Compound	System	Method	Remark	d<sub>min</sub>(Br_ads-Zr_surf) [Å]	Largest adsorption-induced change in Br-Si bond length [Å]
SiBr<sub>4</sub> adsorbed on the clean m-ZrO<sub>2</sub>(-111) surface	intact molecule, surface coverage 0.75 nm^-2	r²SCAN+rVV10	at best metastable, as a reacted form is lower in r2SCAN+rVV10	3.22	0.021